An O atom (bonded to 3 In and 1 Ga; 2.68 Å from the defect) at an O vacancy (charge +2; the missing O was bonded to 2 In, 1 Ga and 1 Zn; nearest metals Ga at 2.2 Å, In at 2.3 Å, In at 2.6 Å, Zn at 3.7 Å and Zn at 3.7 Å) in amorphous InGaZnO4 of low density (5.53 g/cm³) was studied in DFT-r2SCAN (remark: not checked against measurements; a learned potential made the glass; includes a lasting rearrangement of the glass; without the cell's charged background, about 0.2 eV higher per unit of positive charge; with the core hole its sign may differ), where its initial-state contribution to the O 1s binding energy shift from the average over O atoms in the defect-free film equals 0.28 eV and its initial-state oxygen 1s core-electron binding energy minus that of the same atom without the defect equals 0.35 eV.
Within DFT-r2SCAN, an O atom (bonded to 3 In; 3.36 Å from the defect) at an O vacancy (charge 0; the missing O was bonded to 3 In; nearest metals In at 1.8 Å, In at 1.8 Å, In at 2.5 Å, In at 3.4 Å and In at 3.7 Å) in a-In2O3 (remark: not checked against measurements; a learned potential made the glass; with the core hole its sign may differ) is found to have an initial-state contribution to the O 1s binding energy shift from the average over O atoms in the defect-free film of -0.26 eV and an initial-state oxygen 1s core-electron binding energy minus that of the same atom without the defect of 0.01 eV.
Within DFT-r2SCAN, an O atom (bonded to 4 Zn; 3.09 Å from the defect) at an O vacancy holding two H (charge +2; as one H on metal and a hydroxyl; the missing O was bonded to 1 In and 3 Zn; nearest metals In at 2.0 Å, Zn at 2.1 Å, Zn at 2.3 Å, Zn at 2.8 Å and Zn at 3.1 Å) in amorphous InGaZnO_x (In/Ga/Zn molar ratio 3/1/1) (remark: not checked against measurements; a learned potential made the glass; without the cell's charged background, about 0.2 eV higher per unit of positive charge; with the core hole its sign may differ) is found to have an initial-state contribution to the O 1s binding energy shift from the average over O atoms in the defect-free film of 0.81 eV and an initial-state oxygen 1s core-electron binding energy minus that of the same atom without the defect of 0.44 eV.